## GdNi4Y3 in Pm
r²SCAN results
gadolinium 5d density of states at the Fermi energy per eV per gadolinium atom: 0.79
gadolinium 4f density of states at the Fermi energy per eV per gadolinium atom: 0.030
yttrium 4d density of states at the Fermi energy per eV per yttrium atom: 0.75
nickel 3d density of states at the Fermi energy per eV per nickel atom: 0.32

## BiNiO3 in R3
r2SCAN+U results
mean Bader atomic volume of bismuth: 16.7 Å3
mean Bader atomic volume of nickel: 7.6 Å3
mean Bader atomic volume of oxygen: 11.2 Å3

## In2Nb5Ti4 in C2/m
r²SCAN results
bare Drude plasma energy: 2.98 eV
minimum unscreened plasma energy over polarizations: 2.13 eV
ħω of the lowest plasmon: 18.35 eV
−ε′/ε″ (633 nm): 0.14
fraction of incident sunlight absorbed by an opaque specimen: 38 %
T_vis of a 10 nm film: 20 %

## Cr6GaGe5Sc in Pm
r²SCAN results
ρλ product along the least favorable axis: 112 ×10⁻¹⁶ Ω m²

## LaGdS3 in Pnma
r²SCAN results
calculated direct gap Eg^dir: 1.22 eV

## Mo3Pt2Rh2 in P-1
r²SCAN results
free-carrier plasma frequency: 4.51 eV
vF,rms: 3.89 ×10⁵ m/s
ρλ: 10.5 ×10⁻¹⁶ Ω m²
smallest principal plasma frequency: 3.78 eV
maximum Drude plasma frequency: 4.91 eV
resistivity × MFP along the best axis: 8.70 ×10⁻¹⁶ Ω m²

## Cs3(NH3)4F3 in I-43d
r²SCAN results
bulk modulus B: 24 GPa

## CrPt2Sn4 in R-3m
r2SCAN + spin-orbit coupling results
MAE density: -1.53 MJ/m³
anisotropy energy E_ani: -1.4 meV per magnetic atom
spin magnetization μ₀M: 0.28 T

## RhTe4V in Cm
r2SCAN+rVV10 results
elastic stiffness C11: 49.6 GPa
elastic stiffness C12: 31.5 GPa
elastic stiffness C13: 22.0 GPa
elastic stiffness C22: 96.5 GPa
elastic stiffness C23: 27.9 GPa
elastic stiffness C33: 93.2 GPa

## Sr2Rh12P7 in P-3
r²SCAN results
mean Bader atomic volume of strontium: 15.3 Å3
mean Bader atomic volume of rhodium: 15.4 Å3
mean Bader atomic volume of phosphorus: 13.5 Å3

## AsCa2Pd6 in R-3m
r²SCAN results
modulus of elasticity in shear: 32.6 GPa
modulus of elasticity in tension: 89.4 GPa
Poisson's ratio (μ): 0.37
crystal density: 8.14 g/cm³
hydrostatic bulk modulus: 115 GPa
universal anisotropy factor AU: 0.36

## Cl5GdK2 in Pnma
r2SCAN+rVV10 results
average partial charge on potassium by Bader partitioning: 0.86 e
average partial charge on gadolinium by Bader partitioning: 2.11 e
average partial charge on chlorine by Bader partitioning: -0.77 e

## O8Rh3Zn3 in R-3m
r²SCAN results
free-carrier plasma frequency: 0.58 eV
vF,rms: 0.95 ×10⁵ m/s
ρλ: 148 ×10⁻¹⁶ Ω m²
smallest principal plasma frequency: 0.14 eV
maximum Drude plasma frequency: 0.70 eV
resistivity × MFP along the best axis: 101 ×10⁻¹⁶ Ω m²

## La4Pt3Au5 in Pm
r²SCAN results
5d-projected electron count per Au site in the occupied bands: 9.6
centroid of the occupied Au 5d PDOS (EF = 0): -4.61 eV

## Ba2RuO5 in P4/mmm
HSE06 results
calculated direct gap Eg^dir: 1.35 eV

## AuCs2S4V in Fddd
r2SCAN+rVV10 shifted to the HSE06 gap results
calculated energy difference ΔE (absorption onset minus band gap): 0.14 eV
threshold energy for direct absorption of 10 per micrometer: 2.53 eV
absorption coefficient at 589 nm from direct transitions: 2.1 per μm
theoretical maximum power conversion efficiency of a 0.5 μm thick solar cell from direct absorption: 19.1 %

## Cm(NO3)(OH)2 in P21
r2SCAN+rVV10 results
conduction-band mass along the layers: 7.1 m₀
DOS effective mass md* of the conduction band: 20 m₀
300 K effective density of conduction-band states NC: 2.2e+21 cm^-3
E(next same-spin CB) − E(lowest CB): 0.00 eV
mh: 23 m₀
hole eff. mass (in-plane): 16 m₀

## Cl6KNa2Sb in R3
HSE06 results
calculated energy gap: 4.5 eV

## Ca2MgSr8 in C2/m
r²SCAN results
crystal density: 2.41 g/cm³

## F8Mg2Pd in C2/m
r²SCAN results
average partial charge on magnesium by Bader partitioning: 1.80 e
average partial charge on palladium by Bader partitioning: 1.95 e
average partial charge on fluorine by Bader partitioning: -0.70 e

## C16H12N8Zn in C2/c
r2SCAN+rVV10 shifted to the HSE06 gap results
refractive index in the long-wavelength limit: 1.72
ε_inf: 2.97
refractive index at a wavelength of 589 nm: 1.76
long-wavelength birefringence: 0.137
birefringence at 589 nm: 0.146
Abbe value: 30

## Co3Ge4NiY2 in P-4m2
r²SCAN results
formation energy: -0.5 eV/atom

## CsIrRhSb2 in I-4m2
r2SCAN+rVV10 results
DOS at the Fermi level: 0.28 per eV per atom

## Ag2CO2Br2 in C2/m
r2SCAN+rVV10 results
average electron effective mass: 0.50 m₀

## Rb2Rh3S4 in Fmmm
r²SCAN results
mean Bader atomic volume of rubidium: 27.4 Å3
mean Bader atomic volume of rhodium: 18.7 Å3
mean Bader atomic volume of sulfur: 26.4 Å3

## Cs3In2Cl7 in I4/mmm
r2SCAN+rVV10 results
ε1 at 633 nm: 1.6
Im(ε) at 633 nm: 0.07

## AcAsNRh in P4/nmm
r²SCAN results
shortest As–N bond length: 1.90 Å
shortest Rh–As bond length: 2.44 Å
shortest Ac–N bond length: 2.52 Å

## Al2Ca3N4 in C2/m
r²SCAN results
mean Bader atomic volume of calcium: 12.7 Å3
mean Bader atomic volume of aluminum: 4.3 Å3
mean Bader atomic volume of nitrogen: 19.9 Å3

## tetragonal IrV
r²SCAN results
Curie-Weiss temperature θCW: -45 K

## AuCuInMg in F-43m
r²SCAN results
remark: metallic, and in good metals electrons carry most of the heat
Pugh's ratio B/G: 4.53
longitudinal wave speed cL: 3.62 km s⁻¹
transverse elastic wave velocity vt: 1.50 km s⁻¹
mean acoustic wave velocity: 1.69 km s⁻¹
T_Debye: 195 K
minimum phonon thermal conductivity: 0.55 W m-1 K-1

## CuSn3Ti12 in Pmmm
r²SCAN results
5p-projected electron count per Sn site in the occupied bands: 3.3
centroid of the occupied Sn 5p PDOS (EF = 0): -3.13 eV

## Au5K3Pb in Imma
r²SCAN results
modulus of elasticity in shear: 16.5 GPa
modulus of elasticity in tension: 44.2 GPa
Poisson's ratio (μ): 0.34
crystal density: 9.12 g/cm³
hydrostatic bulk modulus: 44.8 GPa
universal anisotropy factor AU: 0.75